Computed values

HISS predicts that RuIrO4 (#109) has a computed E_gap of 0.00 eV.
HSE06 hybrid DFT gives Mo2Pd10Cu3Ag (#38) (remark: doubtful: it includes the strain energy of another functional's geometry) a heat of formation of -0.09 eV per atom.
HSE06 hybrid DFT predicts that the (010) surface plane of NiWO4 (#14) (9.3 Å thick layer) has an electron affinity χ of 5.31 eV.
r²SCAN+rVV10 gives a substitutional bromine impurity at the selenium site (Br_Se) (site 1 of 3) in TaW3S2Se6 (#25) (site fraction 1/12) a mean density of states in a window of roughly ±0.4 eV centred on EF of 0.240 states/eV per atom.